Simulation summary

[DFT (PBEsol)] wurtzite gallium(III) phosphide, +1.5% biaxial strain in the (0001) plane: conduction-band effective mass = 0.17 m_e [measured: unstrained GaP (F-43m): electron mass 0.35 m_e (298 K)]
[EAM (force field)] W3Pt [Pm-3m]: volume per atom = 17.3 Å^3/atom
[HSE06 hybrid DFT] SnSiC2 [P-6m2]: calculated Eg = 1.18 eV
[PBE+D3(BJ)] Mo3ReS4Se4 [Pm], +2.4% biaxial strain in the (001) plane: volume per atom = 19.0 Å^3/atom
[DFT (PBEsol)] rutile ruthenium(IV) oxide: cell length a = 4.466 angstrom, unit-cell parameter c = 3.092 angstrom, density = 7.166 g cm⁻³, avg. NN distance rNN = 1.933 angstrom, smallest first-neighbour distance of oxygen = 1.933 angstrom, largest O–ligand distance in the first coordination shell = 1.972 angstrom [measured: a = 4.49, c = 3.11 Å (tetragonal), density 6.97 g/cm³ (tetragonal, relative density)]
[DFT (PBEsol)] CaZrPd4As2 [R-3m], at 2 GPa: DOS within ~0.2 eV of EF = 0.165 states/eV per atom
[r2SCAN meta-GGA] SrPbSnTiO6 [I-4]: direction-averaged hole mass mh (harmonic mean) = 1.281 m_e
[DFT (PBE)] Hg4GeS6 [Cc], -1.5% biaxial strain in the (001) plane: volume per atom = 24.9 Å^3/atom